Calculated properties

LDA predicts that Mn$_{3}$Ni(100) (space group I4/mmm) (thickness t = 8.7 Å) (remark: doubtful: it includes the strain energy of another functional's geometry) has a surface energy of 3.59 J/m².
r²SCAN gives the point defect Pt$_{Al}^{0}$ (11-fold site) in Co$_{2}$PtCu$_{4}$Al$_{3}$ (space group P3m1) (30-site supercell) a density of states within about 0.4 eV of the Fermi level of 0.478 states/eV per atom, a spin polarisation near the Fermi level of -27.56 %, a net spin moment of the cell of 10.07 μB and a largest spin moment on one atom of 1.832 μB.
HISS+SOC gives BiGaO$_{3}$(001) (space group P2$_{1}$/c) (thickness t = 11.3 Å) (remark: doubtful: it includes the strain energy of another functional's geometry) a surface energy of 0.41 J/m².
LDA gives NaTaN$_{2}$(110) (space group I$\bar{4}$2d) (thickness t = 15.0 Å) (remark: doubtful: it includes the strain energy of another functional's geometry) a surface energy of 2.07 J/m².
HSE06 gives ZrFe$_{4}$Si$_{2}$(001) (space group P4$_{2}$/mnm) (thickness t = 7.3 Å) (remark: doubtful: it includes the strain energy of another functional's geometry) a surface energy of 2.01 J/m².
BEEF-vdW gives Ba$_{2}$Cu$_{6}$P$_{3}$(10$\bar{1}$0) (space group P$\bar{6}$2m) (thickness t = 20.0 Å) (remark: doubtful: it includes the strain energy of another functional's geometry) a surface energy of 0.66 J/m².
r2SCAN+rVV10 gives a nanosheet of CdMn$_{2}$Br$_{6}$ (space group P$\bar{3}$1m) (2-layer-thick film) a mean distance to the nearest neighbour of 2.699 Å, a height between the outermost atoms of 9.345 Å and a mean spacing of the layers of 6.281 Å.
r2SCAN+SOC predicts that a neutral Si vacancy (site 6 of 7) in Ti3WGeSi7 (space group P2) (36-atom cell, from the pure elements) (remark: doubtful: it includes the strain energy of another functional's geometry) has a defect formation energy of 2.11 eV.
When Pd2Si (P-62m) is measured, the work function is 5.1 eV (approximate mid-value of reported values). PBEsol gives the (100) facet of palladium silicide (Pd$_{2}$Si) (space group P4/nmm) (thickness t = 7.4 Å) a work function of 4.63 eV.
DSH predicts that the point defect Fe$_{Li}$ (3-fold site) in anticotunnite lithium oxide (substituted fraction x = 1/16) has a calculated gap between filled and empty levels of 4.245 eV, a net spin moment of the cell of 3 μB and a largest spin moment on one atom of 2.905 μB.
HSE06 gives WMoCr(100) (space group P4/nmm) (thickness t = 4.6 Å) a work function of 3.89 eV.
PBEsol+D3(BJ) predicts that the (010) surface of HgZn3Te4 (space group Cm) (6.5 Å film) (remark: doubtful: it includes the strain energy of another functional's geometry) has a surface energy of 0.56 J/m².
r²SCAN gives Sc4Sb3AsO12 (space group R3m) a mean electron mass of 0.70 electron masses.
PBEsol+D3(BJ)-ATM predicts that a neutral Br-on-Sb antisite in Ca3SbBr3 (space group Pm-3m) (28-atom cell, from the pure elements) (remark: doubtful: it includes the strain energy of another functional's geometry) has a defect formation energy of 0.57 eV.
HSE06 predicts that the point defect Hf$_{Zr}$ in fcc zirconium (substituted fraction x = 1/27) has a density of states within about 0.4 eV of the Fermi level of 1.179 states/eV per atom.
PBEsol gives the (100) surface of FeIr2Rh (space group I-4m2) (5.6 Å film) a net moment of 0.83 μB per atom.